DFT results

Crystal; Space group; Case; Method; Polar optical phonon scattering rate of holes in the pure crystal at 900 K [per ps]; p-type Seebeck coefficient S (10¹⁹ cm⁻³, 900 K, AMSET) [uV/K]
GeAsP; Pbam; temperature: 900, bands: hse06, carriers: holes, doping: 19; AMSET without the carriers' screening of phonons (r2SCAN's bands fitted to HSE06's, with spin-orbit coupling); 30.8; 496